Relaxed structures from a DFT study of the reaction O-H* + ZnMe2 → O-ZnMe* + CH4 (first ligand exchange) on hydroxylated rutile SnO2(110), with 4.7 terminal OH and 4.7 bridging OH per nm²

They can include metastable forms and reference structures, such as a clean host or a free molecule. Learned potentials proposed many of the starting structures, and made any amorphous part.

A slab (C2H30O108Sn48Zn), relaxed in r2SCAN+rVV10 with the first 90 atoms held:
189
Lattice="11.7086 0 0 4.0184 10.9974 0 0 0 30" pbc="T T F"
H 0.828 0.143 6.003
H 3.453 1.976 6.006
H 6.062 3.806 6
H 8.692 5.643 6.003
H 11.317 7.475 6.007
H 13.927 9.304 6.001
O 2.922 1.295 6.444
O 5.537 3.125 6.444
O 8.164 4.962 6.444
O 10.786 6.794 6.445
O 13.402 8.622 6.445
O 4.319 10.459 6.444
H 6.565 1.755 6.693
H 9.187 3.588 6.692
H 11.807 5.422 6.694
H 2.718 7.256 6.695
H 5.341 9.089 6.694
H 7.963 10.921 6.693
O 7.095 1.01 7.107
O 9.716 2.843 7.107
O 12.337 4.676 7.109
O 3.249 6.51 7.108
O 5.871 8.343 7.108
O 8.492 10.176 7.108
O 9.669 0.12 8.24
O 12.29 1.953 8.241
O 3.202 3.786 8.242
O 5.824 5.619 8.24
O 8.445 7.452 8.241
O 11.066 9.284 8.242
Sn 2.659 1.777 8.392
Sn 5.279 3.61 8.392
Sn 7.901 5.443 8.391
Sn 10.522 7.275 8.392
Sn 13.143 9.109 8.392
Sn 4.056 10.942 8.392
Sn 8.5 1.793 8.464
Sn 11.122 3.626 8.466
Sn 2.034 5.459 8.466
Sn 4.655 7.292 8.465
Sn 7.277 9.125 8.466
Sn 9.898 10.958 8.466
O 4.719 1.633 8.638
O 7.339 3.466 8.635
O 9.961 5.299 8.638
O 12.582 7.132 8.639
O 3.494 8.965 8.635
O 6.116 10.798 8.637
O 7.262 0.776 9.745
O 9.883 2.609 9.745
O 12.504 4.442 9.746
O 3.417 6.274 9.745
O 6.038 8.107 9.745
O 8.659 9.94 9.746
O 11.658 0.071 10.449
O 2.571 1.904 10.45
O 5.192 3.738 10.449
O 7.813 5.571 10.449
O 10.434 7.403 10.45
O 13.055 9.236 10.45
Sn 1.314 0.911 11.747
O 5.114 1.058 11.712
Sn 3.936 2.744 11.747
O 7.735 2.891 11.712
Sn 6.556 4.577 11.747
O 10.356 4.724 11.713
Sn 9.178 6.41 11.747
O 12.977 6.557 11.713
Sn 11.799 8.243 11.747
O 3.89 8.39 11.713
Sn 14.42 10.076 11.748
O 6.511 10.223 11.714
Sn 7.173 0.905 11.802
Sn 9.794 2.737 11.802
Sn 12.415 4.57 11.802
Sn 3.328 6.403 11.802
Sn 5.949 8.236 11.802
Sn 8.57 10.069 11.803
O 9.226 0.759 11.857
O 11.847 2.592 11.857
O 2.76 4.425 11.857
O 5.381 6.258 11.858
O 8.002 8.091 11.858
O 10.623 9.924 11.857
O 2.657 1.782 13.054
O 5.278 3.615 13.054
O 7.899 5.448 13.054
O 10.52 7.281 13.055
O 13.141 9.114 13.055
O 4.054 10.947 13.054
O 12.366 4.641 13.849
O 3.277 6.474 13.849
O 7.125 0.976 13.85
O 9.744 2.807 13.85
O 5.9 8.308 13.85
O 8.52 10.139 13.85
O 11.04 9.329 15.049
Sn 5.846 0.013 15.15
Sn 11.696 0.018 15.098
O 9.641 0.163 15.054
Sn 2.608 1.853 15.099
O 12.263 1.996 15.055
Sn 5.229 3.685 15.102
O 3.177 3.831 15.052
Sn 7.85 5.517 15.099
O 5.796 5.663 15.05
Sn 10.471 7.352 15.098
O 8.416 7.498 15.053
Sn 13.092 9.183 15.1
O 4.667 1.698 15.199
Sn 8.466 1.845 15.159
O 7.287 3.529 15.192
Sn 11.087 3.679 15.154
O 9.909 5.366 15.194
Sn 13.708 5.512 15.155
O 12.529 7.197 15.194
Sn 4.621 7.344 15.151
O 3.441 9.029 15.198
Sn 7.242 9.178 15.158
O 6.065 10.864 15.192
O 7.205 0.845 16.46
O 9.83 2.686 16.455
O 12.454 4.517 16.453
O 3.363 6.36 16.457
O 5.974 8.191 16.456
O 8.612 10.021 16.458
O 11.615 0.128 17.158
O 2.528 1.971 17.161
O 5.144 3.805 17.165
O 7.762 5.639 17.154
O 10.385 7.485 17.158
O 13.005 9.304 17.165
O 5.073 1.116 18.323
O 7.677 2.952 18.262
O 10.314 4.788 18.263
O 12.93 6.619 18.274
O 3.843 8.449 18.338
O 6.469 10.293 18.269
Sn 1.279 0.96 18.432
Sn 3.904 2.789 18.439
Sn 6.526 4.628 18.442
Sn 9.148 6.454 18.428
Sn 11.765 8.287 18.44
Sn 14.386 10.125 18.438
Sn 7.132 0.976 18.514
Sn 9.743 2.812 18.51
Sn 12.368 4.638 18.508
Sn 3.281 6.464 18.511
Sn 5.903 8.302 18.509
Sn 8.518 10.131 18.51
O 9.208 0.799 18.643
O 7.977 8.123 18.642
O 11.821 2.632 18.658
O 2.734 4.459 18.657
O 5.353 6.299 18.657
O 10.593 9.964 18.719
O 2.673 1.751 19.803
O 5.293 3.588 19.801
O 7.94 5.409 19.787
O 10.549 7.241 19.8
O 13.149 9.099 19.806
O 4.069 10.929 19.797
H 3.17 1.016 20.25
H 8.471 4.664 20.207
H 11.077 6.497 20.214
H 4.57 10.196 20.247
H 5.797 2.89 20.286
H 13.664 8.378 20.258
O 6.993 1.482 20.474
O 9.477 3.295 20.454
O 12.127 5.131 20.459
O 2.968 6.885 20.48
O 5.618 8.742 20.476
O 8.062 10.442 20.469
H 6.45 9.11 20.822
H 8.887 2.639 20.856
H 11.627 4.446 20.925
H 2.383 6.209 20.86
H 6.973 0.733 21.078
H 8.817 10.383 21.062
H 6.461 6.032 21.799
H 14.691 9.755 22.038
H 4.988 5.089 22.082
Zn 4.465 7.576 22.068
C 5.547 5.975 22.396
C 3.398 9.083 22.791
H 5.826 5.85 23.444
H 14.283 8.667 23.377
H 4.035 9.667 23.459

A slab (C2H30O108Sn48Zn), relaxed in r2SCAN+rVV10 with the first 90 atoms held:
189
Lattice="11.7086 0 0 4.0184 10.9974 0 0 0 30" pbc="T T F"
H 0.828 0.143 6.003
H 3.453 1.976 6.006
H 6.062 3.806 6
H 8.692 5.643 6.003
H 11.317 7.475 6.007
H 13.927 9.304 6.001
O 2.922 1.295 6.444
O 5.537 3.125 6.444
O 8.164 4.962 6.444
O 10.786 6.794 6.445
O 13.402 8.622 6.445
O 4.319 10.459 6.444
H 6.565 1.755 6.693
H 9.187 3.588 6.692
H 11.807 5.422 6.694
H 2.718 7.256 6.695
H 5.341 9.089 6.694
H 7.963 10.921 6.693
O 7.095 1.01 7.107
O 9.716 2.843 7.107
O 12.337 4.676 7.109
O 3.249 6.51 7.108
O 5.871 8.343 7.108
O 8.492 10.176 7.108
O 9.669 0.12 8.24
O 12.29 1.953 8.241
O 3.202 3.786 8.242
O 5.824 5.619 8.24
O 8.445 7.452 8.241
O 11.066 9.284 8.242
Sn 2.659 1.777 8.392
Sn 5.279 3.61 8.392
Sn 7.901 5.443 8.391
Sn 10.522 7.275 8.392
Sn 13.143 9.109 8.392
Sn 4.056 10.942 8.392
Sn 8.5 1.793 8.464
Sn 11.122 3.626 8.466
Sn 2.034 5.459 8.466
Sn 4.655 7.292 8.465
Sn 7.277 9.125 8.466
Sn 9.898 10.958 8.466
O 4.719 1.633 8.638
O 7.339 3.466 8.635
O 9.961 5.299 8.638
O 12.582 7.132 8.639
O 3.494 8.965 8.635
O 6.116 10.798 8.637
O 7.262 0.776 9.745
O 9.883 2.609 9.745
O 12.504 4.442 9.746
O 3.417 6.274 9.745
O 6.038 8.107 9.745
O 8.659 9.94 9.746
O 11.658 0.071 10.449
O 2.571 1.904 10.45
O 5.192 3.738 10.449
O 7.813 5.571 10.449
O 10.434 7.403 10.45
O 13.055 9.236 10.45
Sn 1.314 0.911 11.747
O 5.114 1.058 11.712
Sn 3.936 2.744 11.747
O 7.735 2.891 11.712
Sn 6.556 4.577 11.747
O 10.356 4.724 11.713
Sn 9.178 6.41 11.747
O 12.977 6.557 11.713
Sn 11.799 8.243 11.747
O 3.89 8.39 11.713
Sn 14.42 10.076 11.748
O 6.511 10.223 11.714
Sn 7.173 0.905 11.802
Sn 9.794 2.737 11.802
Sn 12.415 4.57 11.802
Sn 3.328 6.403 11.802
Sn 5.949 8.236 11.802
Sn 8.57 10.069 11.803
O 9.226 0.759 11.857
O 11.847 2.592 11.857
O 2.76 4.425 11.857
O 5.381 6.258 11.858
O 8.002 8.091 11.858
O 10.623 9.924 11.857
O 2.657 1.782 13.054
O 5.278 3.615 13.054
O 7.899 5.448 13.054
O 10.52 7.281 13.055
O 13.141 9.114 13.055
O 4.054 10.947 13.054
O 7.124 0.975 13.85
O 9.744 2.807 13.85
O 5.901 8.306 13.849
O 8.52 10.139 13.85
O 12.367 4.641 13.85
O 3.278 6.472 13.851
O 12.264 1.997 15.05
Sn 11.695 0.019 15.098
O 9.641 0.166 15.053
Sn 2.608 1.851 15.1
Sn 5.23 3.683 15.099
O 3.176 3.829 15.054
Sn 7.85 5.518 15.098
O 5.797 5.662 15.055
Sn 10.472 7.35 15.103
O 8.419 7.497 15.054
Sn 13.092 9.182 15.098
O 11.039 9.328 15.052
Sn 5.846 0.012 15.151
O 4.666 1.697 15.198
Sn 8.466 1.846 15.157
O 7.289 3.532 15.191
Sn 11.088 3.678 15.151
O 9.91 5.364 15.198
Sn 13.708 5.51 15.157
O 12.53 7.195 15.194
Sn 4.621 7.344 15.154
O 3.443 9.031 15.192
Sn 7.242 9.178 15.156
O 6.064 10.863 15.193
O 7.199 0.859 16.457
O 9.834 2.69 16.456
O 12.45 4.51 16.458
O 3.363 6.353 16.456
O 5.987 8.183 16.452
O 8.605 10.026 16.457
O 11.609 0.148 17.156
O 2.524 1.97 17.163
O 5.15 3.793 17.158
O 7.771 5.635 17.158
O 10.386 7.471 17.166
O 13.007 9.304 17.155
O 5.069 1.117 18.342
O 7.693 2.959 18.27
O 10.321 4.787 18.315
O 12.918 6.615 18.271
O 3.847 8.453 18.267
O 6.465 10.284 18.272
Sn 1.281 0.953 18.436
Sn 3.904 2.791 18.438
Sn 6.522 4.626 18.432
Sn 9.145 6.453 18.438
Sn 11.77 8.293 18.439
Sn 14.391 10.121 18.431
Sn 7.129 0.97 18.512
Sn 9.743 2.803 18.509
Sn 12.376 4.637 18.513
Sn 3.277 6.477 18.51
Sn 5.901 8.304 18.507
Sn 8.525 10.128 18.512
O 9.203 0.794 18.646
O 2.745 4.464 18.645
O 11.816 2.627 18.701
O 5.355 6.298 18.659
O 7.976 8.123 18.655
O 10.597 9.963 18.655
O 2.662 1.769 19.805
O 5.294 3.597 19.798
O 7.918 5.411 19.8
O 10.528 7.264 19.803
O 13.181 9.075 19.788
O 4.085 10.906 19.797
H 8.419 4.662 20.228
H 13.713 8.332 20.208
H 4.614 10.162 20.213
H 3.174 1.049 20.259
H 5.794 2.868 20.253
H 11.012 6.587 20.325
O 6.845 1.402 20.481
O 9.298 3.145 20.465
O 12.221 5.076 20.484
O 3.012 6.961 20.454
O 5.665 8.797 20.459
O 8.205 10.549 20.479
H 7.678 1.75 20.842
H 2.424 6.306 20.86
H 5.168 8.112 20.927
H 7.621 9.871 20.858
H 10.082 3.254 21.014
H 12.421 4.336 21.065
H 11.402 9.476 21.565
H 4.197 2.449 22.016
Zn 5.662 0.256 22.075
C 10.73 9.635 22.413
H 10.068 8.768 22.498
C 4.614 1.786 22.776
H 11.332 9.692 23.322
H 3.792 1.389 23.377
H 5.262 2.377 23.427

A slab (C2H30O108Sn48Zn), relaxed in r2SCAN+rVV10 with the first 90 atoms held:
189
Lattice="11.7086 0 0 4.0184 10.9974 0 0 0 30" pbc="T T F"
H 0.828 0.143 6.003
H 3.453 1.976 6.006
H 6.062 3.806 6
H 8.692 5.643 6.003
H 11.317 7.475 6.007
H 13.927 9.304 6.001
O 2.922 1.295 6.444
O 5.537 3.125 6.444
O 8.164 4.962 6.444
O 10.786 6.794 6.445
O 13.402 8.622 6.445
O 4.319 10.459 6.444
H 6.565 1.755 6.693
H 9.187 3.588 6.692
H 11.807 5.422 6.694
H 2.718 7.256 6.695
H 5.341 9.089 6.694
H 7.963 10.921 6.693
O 7.095 1.01 7.107
O 9.716 2.843 7.107
O 12.337 4.676 7.109
O 3.249 6.51 7.108
O 5.871 8.343 7.108
O 8.492 10.176 7.108
O 9.669 0.12 8.24
O 12.29 1.953 8.241
O 3.202 3.786 8.242
O 5.824 5.619 8.24
O 8.445 7.452 8.241
O 11.066 9.284 8.242
Sn 2.659 1.777 8.392
Sn 5.279 3.61 8.392
Sn 7.901 5.443 8.391
Sn 10.522 7.275 8.392
Sn 13.143 9.109 8.392
Sn 4.056 10.942 8.392
Sn 8.5 1.793 8.464
Sn 11.122 3.626 8.466
Sn 2.034 5.459 8.466
Sn 4.655 7.292 8.465
Sn 7.277 9.125 8.466
Sn 9.898 10.958 8.466
O 4.719 1.633 8.638
O 7.339 3.466 8.635
O 9.961 5.299 8.638
O 12.582 7.132 8.639
O 3.494 8.965 8.635
O 6.116 10.798 8.637
O 7.262 0.776 9.745
O 9.883 2.609 9.745
O 12.504 4.442 9.746
O 3.417 6.274 9.745
O 6.038 8.107 9.745
O 8.659 9.94 9.746
O 11.658 0.071 10.449
O 2.571 1.904 10.45
O 5.192 3.738 10.449
O 7.813 5.571 10.449
O 10.434 7.403 10.45
O 13.055 9.236 10.45
Sn 1.314 0.911 11.747
O 5.114 1.058 11.712
Sn 3.936 2.744 11.747
O 7.735 2.891 11.712
Sn 6.556 4.577 11.747
O 10.356 4.724 11.713
Sn 9.178 6.41 11.747
O 12.977 6.557 11.713
Sn 11.799 8.243 11.747
O 3.89 8.39 11.713
Sn 14.42 10.076 11.748
O 6.511 10.223 11.714
Sn 7.173 0.905 11.802
Sn 9.794 2.737 11.802
Sn 12.415 4.57 11.802
Sn 3.328 6.403 11.802
Sn 5.949 8.236 11.802
Sn 8.57 10.069 11.803
O 9.226 0.759 11.857
O 11.847 2.592 11.857
O 2.76 4.425 11.857
O 5.381 6.258 11.858
O 8.002 8.091 11.858
O 10.623 9.924 11.857
O 2.657 1.782 13.054
O 5.278 3.615 13.054
O 7.899 5.448 13.054
O 10.52 7.281 13.055
O 13.141 9.114 13.055
O 4.054 10.947 13.054
O 7.119 0.979 13.848
O 9.742 2.815 13.848
O 3.271 6.464 13.844
O 5.901 8.304 13.838
O 8.531 10.143 13.846
O 12.361 4.646 13.85
O 9.641 0.168 15.036
O 12.263 2.001 15.032
O 5.796 5.665 15.042
O 8.42 7.497 15.038
Sn 11.696 0.021 15.103
Sn 2.601 1.848 15.112
Sn 5.226 3.685 15.097
O 3.17 3.826 15.058
Sn 7.85 5.519 15.102
Sn 4.615 7.342 15.13
Sn 10.473 7.351 15.101
Sn 7.249 9.18 15.129
Sn 13.097 9.19 15.11
O 11.04 9.33 15.059
Sn 5.845 0.015 15.16
O 4.661 1.697 15.198
Sn 8.468 1.848 15.153
O 7.286 3.535 15.194
Sn 11.088 3.678 15.159
O 9.908 5.366 15.198
Sn 13.703 5.509 15.159
O 12.531 7.2 15.201
O 3.446 9.026 15.172
O 6.068 10.857 15.179
O 7.207 0.857 16.445
O 3.373 6.347 16.444
O 5.996 8.178 16.418
O 9.832 2.689 16.455
O 12.446 4.526 16.462
O 8.595 10.007 16.457
O 11.626 0.138 17.141
O 2.495 1.944 17.178
O 5.135 3.82 17.151
O 7.759 5.663 17.164
O 10.375 7.477 17.163
O 13.039 9.316 17.167
O 5.059 1.114 18.247
O 7.683 2.961 18.249
O 3.857 8.444 18.248
O 10.301 4.785 18.299
O 12.942 6.625 18.276
O 6.464 10.25 18.346
Sn 3.894 2.785 18.418
Sn 6.526 4.621 18.433
Sn 5.9 8.295 18.437
Sn 11.778 8.3 18.42
Sn 1.246 0.938 18.506
Sn 7.117 0.983 18.496
Sn 9.745 2.801 18.518
Sn 12.365 4.649 18.525
Sn 3.282 6.473 18.494
Sn 9.148 6.456 18.454
Sn 8.529 10.137 18.516
Sn 14.419 10.155 18.481
O 9.176 0.804 18.629
O 10.602 9.966 18.643
O 11.82 2.657 18.676
O 2.74 4.472 18.662
O 5.373 6.312 18.669
O 7.95 8.121 18.725
O 2.714 1.739 19.791
O 5.296 3.582 19.779
O 7.929 5.396 19.808
O 10.554 7.258 19.792
O 13.163 9.072 19.785
O 4.079 10.903 19.797
H 3.234 1.02 20.244
H 5.829 2.834 20.194
H 8.448 4.654 20.228
H 11.084 6.518 20.219
H 13.68 8.356 20.236
O 6.846 1.502 20.435
H 4.9 9.573 20.415
O 9.443 3.172 20.486
O 12.144 5.197 20.458
O 3.147 7.004 20.46
O 5.393 8.691 20.526
O 8.358 10.644 20.47
H 8.787 2.535 20.818
H 4.692 8.036 20.763
H 6.343 0.817 20.901
H 11.801 4.477 21.006
H 2.712 6.319 20.987
H 8.036 9.919 21.017
H 8.78 0.065 21.431
H 1.299 2.811 21.411
Zn 11.022 1.22 21.946
C 9.479 0.105 22.266
C 12.521 2.391 22.29
H 13.803 10.074 22.483
H 1.59 1.861 22.849
H 12.186 3.215 22.931
H 8.933 0.471 23.141

A slab (C2H30O108Sn48Zn), relaxed in r2SCAN+rVV10 with the first 90 atoms held:
189
Lattice="11.7086 0 0 4.0184 10.9974 0 0 0 30" pbc="T T F"
H 0.828 0.143 6.003
H 3.453 1.976 6.006
H 6.062 3.806 6
H 8.692 5.643 6.003
H 11.317 7.475 6.007
H 13.927 9.304 6.001
O 2.922 1.295 6.444
O 5.537 3.125 6.444
O 8.164 4.962 6.444
O 10.786 6.794 6.445
O 13.402 8.622 6.445
O 4.319 10.459 6.444
H 6.565 1.755 6.693
H 9.187 3.588 6.692
H 11.807 5.422 6.694
H 2.718 7.256 6.695
H 5.341 9.089 6.694
H 7.963 10.921 6.693
O 7.095 1.01 7.107
O 9.716 2.843 7.107
O 12.337 4.676 7.109
O 3.249 6.51 7.108
O 5.871 8.343 7.108
O 8.492 10.176 7.108
O 9.669 0.12 8.24
O 12.29 1.953 8.241
O 3.202 3.786 8.242
O 5.824 5.618 8.24
O 8.445 7.452 8.241
O 11.066 9.284 8.242
Sn 2.659 1.777 8.392
Sn 5.279 3.61 8.392
Sn 7.901 5.443 8.391
Sn 10.522 7.275 8.392
Sn 13.143 9.109 8.392
Sn 4.056 10.942 8.392
Sn 8.5 1.793 8.464
Sn 11.122 3.626 8.466
Sn 2.034 5.459 8.466
Sn 4.655 7.292 8.465
Sn 7.277 9.125 8.466
Sn 9.898 10.958 8.466
O 4.719 1.633 8.638
O 7.339 3.466 8.635
O 9.961 5.299 8.638
O 12.582 7.132 8.638
O 3.494 8.965 8.635
O 6.116 10.798 8.637
O 7.262 0.776 9.745
O 9.883 2.609 9.745
O 12.504 4.442 9.746
O 3.417 6.274 9.746
O 6.038 8.107 9.745
O 8.659 9.94 9.746
O 11.658 0.071 10.449
O 2.571 1.904 10.45
O 5.192 3.738 10.449
O 7.813 5.57 10.449
O 10.434 7.403 10.45
O 13.056 9.236 10.45
Sn 1.314 0.911 11.747
O 5.114 1.058 11.712
Sn 3.936 2.744 11.747
O 7.735 2.891 11.712
Sn 6.556 4.577 11.747
O 10.356 4.724 11.713
Sn 9.178 6.41 11.747
O 12.977 6.557 11.713
Sn 11.799 8.243 11.747
O 3.89 8.39 11.713
Sn 14.42 10.076 11.748
O 6.511 10.223 11.714
Sn 7.173 0.904 11.802
Sn 9.794 2.737 11.802
Sn 12.415 4.57 11.802
Sn 3.328 6.403 11.802
Sn 5.949 8.236 11.802
Sn 8.57 10.069 11.802
O 9.226 0.759 11.857
O 11.847 2.592 11.857
O 2.76 4.425 11.858
O 5.381 6.258 11.858
O 8.002 8.091 11.858
O 10.623 9.924 11.857
O 2.657 1.782 13.054
O 5.278 3.615 13.054
O 7.899 5.448 13.054
O 10.52 7.28 13.054
O 13.141 9.114 13.054
O 4.054 10.947 13.054
O 7.124 0.977 13.847
O 9.744 2.809 13.848
O 12.365 4.641 13.849
O 3.277 6.474 13.848
O 5.9 8.308 13.848
O 8.519 10.14 13.848
O 9.643 0.166 15.044
O 12.263 1.997 15.042
O 3.175 3.831 15.044
O 5.798 5.663 15.045
O 8.418 7.496 15.044
O 11.038 9.329 15.043
Sn 11.695 0.02 15.101
Sn 2.607 1.853 15.099
Sn 5.228 3.686 15.098
Sn 7.85 5.519 15.102
Sn 10.471 7.351 15.101
Sn 13.091 9.184 15.099
Sn 5.843 0.013 15.151
O 4.666 1.699 15.188
Sn 8.468 1.847 15.156
O 7.289 3.532 15.19
Sn 11.087 3.678 15.154
O 9.909 5.364 15.194
Sn 13.707 5.512 15.158
O 12.529 7.197 15.186
Sn 4.621 7.345 15.153
O 3.443 9.031 15.19
Sn 7.242 9.177 15.157
O 6.064 10.863 15.189
O 7.207 0.852 16.445
O 9.835 2.687 16.456
O 12.447 4.515 16.455
O 3.369 6.349 16.45
O 5.987 8.18 16.451
O 8.609 10.015 16.454
O 11.609 0.15 17.159
O 2.517 1.98 17.154
O 5.142 3.81 17.152
O 7.767 5.645 17.162
O 10.381 7.474 17.158
O 13.002 9.31 17.151
O 12.925 6.621 18.236
O 5.066 1.12 18.265
O 7.686 2.958 18.256
O 10.303 4.779 18.31
O 3.842 8.454 18.26
O 6.458 10.284 18.258
Sn 1.284 0.961 18.438
Sn 3.903 2.793 18.432
Sn 6.521 4.626 18.433
Sn 9.147 6.46 18.443
Sn 11.767 8.291 18.434
Sn 14.387 10.122 18.432
Sn 7.121 0.977 18.497
Sn 9.745 2.8 18.517
Sn 12.368 4.647 18.514
Sn 3.275 6.477 18.507
Sn 5.898 8.309 18.51
Sn 8.52 10.141 18.514
O 9.195 0.79 18.631
O 2.736 4.465 18.649
O 11.824 2.638 18.683
O 5.355 6.301 18.66
O 7.975 8.131 18.663
O 10.599 9.969 18.667
O 2.699 1.734 19.785
O 5.303 3.584 19.79
O 7.925 5.409 19.804
O 10.549 7.248 19.795
O 13.175 9.067 19.785
O 4.078 10.919 19.803
H 3.229 0.985 20.203
H 5.83 2.839 20.209
H 8.44 4.68 20.24
H 11.08 6.509 20.222
H 13.709 8.321 20.202
H 4.608 10.171 20.217
O 6.897 1.526 20.433
O 12.17 5.211 20.444
O 3.001 6.958 20.45
O 9.435 3.12 20.499
O 5.636 8.804 20.456
O 8.237 10.619 20.456
H 8.709 2.523 20.761
H 2.427 6.294 20.861
H 5.122 8.122 20.911
H 7.692 9.944 20.885
H 6.535 0.82 20.984
H 11.916 4.486 21.032
H 9.003 0.012 21.54
H 1.324 2.837 21.582
Zn 10.766 1.746 22.206
C 9.292 0.525 22.459
C 12.4 2.742 22.467
H 8.409 1.046 22.842
H 12.219 3.74 22.881
H 1.292 2.217 23.216
H 13.578 10.757 23.192

A slab (CH26O108Sn48Zn), relaxed in r2SCAN+rVV10 with the first 90 atoms held:
184
Lattice="11.7086 0 0 4.0184 10.9974 0 0 0 30" pbc="T T F"
H 0.828 0.143 6.003
H 3.453 1.976 6.006
H 6.062 3.806 6
H 8.692 5.643 6.003
H 11.317 7.475 6.007
H 13.927 9.304 6.001
O 2.922 1.295 6.444
O 5.537 3.125 6.444
O 8.164 4.962 6.444
O 10.786 6.794 6.445
O 13.402 8.622 6.445
O 4.319 10.459 6.444
H 6.565 1.755 6.693
H 9.187 3.588 6.692
H 11.807 5.422 6.694
H 2.718 7.256 6.695
H 5.341 9.089 6.694
H 7.963 10.921 6.693
O 7.095 1.01 7.107
O 9.716 2.843 7.107
O 12.337 4.676 7.109
O 3.249 6.51 7.108
O 5.871 8.343 7.108
O 8.492 10.176 7.108
O 9.669 0.12 8.24
O 12.29 1.953 8.241
O 3.202 3.786 8.242
O 5.824 5.619 8.24
O 8.445 7.452 8.241
O 11.066 9.284 8.242
Sn 2.659 1.777 8.392
Sn 5.279 3.61 8.392
Sn 7.901 5.443 8.391
Sn 10.522 7.275 8.392
Sn 13.143 9.109 8.392
Sn 4.056 10.942 8.392
Sn 8.5 1.793 8.464
Sn 11.122 3.626 8.466
Sn 2.034 5.459 8.466
Sn 4.655 7.292 8.465
Sn 7.277 9.125 8.466
Sn 9.898 10.958 8.466
O 4.719 1.633 8.638
O 7.339 3.466 8.635
O 9.961 5.299 8.638
O 12.582 7.132 8.639
O 3.494 8.965 8.635
O 6.116 10.798 8.637
O 7.262 0.776 9.745
O 9.883 2.609 9.745
O 12.504 4.442 9.746
O 3.417 6.274 9.745
O 6.038 8.107 9.745
O 8.659 9.94 9.746
O 11.658 0.071 10.449
O 2.571 1.904 10.45
O 5.192 3.738 10.449
O 7.813 5.571 10.449
O 10.434 7.403 10.45
O 13.055 9.236 10.45
Sn 1.314 0.911 11.747
O 5.114 1.058 11.712
Sn 3.936 2.744 11.747
O 7.735 2.891 11.712
Sn 6.556 4.577 11.747
O 10.356 4.724 11.713
Sn 9.178 6.41 11.747
O 12.977 6.557 11.713
Sn 11.799 8.243 11.747
O 3.89 8.39 11.713
Sn 14.42 10.076 11.748
O 6.511 10.223 11.714
Sn 7.173 0.905 11.802
Sn 9.794 2.737 11.802
Sn 12.415 4.57 11.802
Sn 3.328 6.403 11.802
Sn 5.949 8.236 11.802
Sn 8.57 10.069 11.803
O 9.226 0.759 11.857
O 11.847 2.592 11.857
O 2.76 4.425 11.857
O 5.381 6.258 11.858
O 8.002 8.091 11.858
O 10.623 9.924 11.857
O 2.657 1.782 13.054
O 5.278 3.615 13.054
O 7.899 5.448 13.054
O 10.52 7.281 13.055
O 13.141 9.114 13.055
O 4.054 10.947 13.054
O 7.129 0.974 13.848
O 9.741 2.809 13.848
O 12.365 4.643 13.848
O 3.276 6.476 13.847
O 5.901 8.302 13.846
O 8.523 10.137 13.846
O 12.261 1.998 15.039
O 3.177 3.832 15.042
O 8.418 7.496 15.049
O 11.041 9.33 15.047
Sn 5.848 0.013 15.146
Sn 11.698 0.022 15.107
O 9.643 0.166 15.057
Sn 2.607 1.851 15.096
Sn 5.226 3.682 15.105
Sn 7.849 5.516 15.099
O 5.794 5.66 15.054
Sn 10.472 7.35 15.1
Sn 7.242 9.177 15.149
Sn 13.095 9.184 15.101
O 4.669 1.695 15.185
Sn 8.465 1.846 15.159
O 7.285 3.53 15.19
Sn 11.087 3.678 15.154
O 9.908 5.365 15.19
Sn 13.708 5.511 15.156
O 12.531 7.198 15.189
Sn 4.62 7.344 15.151
O 3.444 9.033 15.192
O 6.065 10.859 15.178
O 5.985 8.186 16.448
O 8.607 10.025 16.447
O 7.197 0.856 16.459
O 9.825 2.689 16.452
O 12.451 4.518 16.451
O 3.363 6.359 16.451
O 2.53 1.963 17.136
O 11.636 0.145 17.17
O 5.138 3.782 17.169
O 7.762 5.631 17.154
O 10.385 7.48 17.155
O 13.012 9.308 17.158
O 7.676 2.945 18.276
O 10.308 4.786 18.265
O 12.924 6.62 18.268
O 3.849 8.456 18.281
O 6.475 10.276 18.288
O 5.063 1.1 18.366
Sn 6.518 4.62 18.435
Sn 9.148 6.45 18.43
Sn 11.771 8.289 18.437
Sn 14.399 10.131 18.432
Sn 1.308 0.974 18.468
Sn 7.131 0.968 18.518
Sn 3.874 2.786 18.451
Sn 9.743 2.81 18.509
Sn 12.37 4.636 18.511
Sn 3.276 6.481 18.509
Sn 5.905 8.3 18.502
Sn 8.523 10.125 18.495
O 11.809 2.636 18.649
O 2.736 4.486 18.642
O 7.98 8.117 18.637
O 9.207 0.798 18.65
O 5.354 6.296 18.656
O 10.599 9.96 18.672
O 2.669 1.784 19.765
O 5.298 3.586 19.811
O 7.927 5.405 19.791
O 10.549 7.24 19.794
O 13.177 9.082 19.794
O 4.089 10.905 19.81
H 5.824 2.864 20.245
H 8.459 4.659 20.203
H 11.079 6.495 20.207
H 13.707 8.337 20.209
H 4.613 10.16 20.218
O 6.941 1.453 20.482
O 9.473 3.285 20.458
O 12.111 5.12 20.46
O 3.019 6.958 20.46
O 5.697 8.764 20.468
O 8.273 10.317 20.53
H 7.695 9.589 20.817
H 8.907 2.615 20.869
H 11.587 4.438 20.902
H 2.483 6.279 20.894
H 5.182 8.079 20.918
H 6.671 0.699 21.021
Zn 3.568 1.034 21.307
H 4.444 2.624 23.044
C 3.924 1.665 23.09
H 4.54 0.957 23.645
H 2.99 1.816 23.633
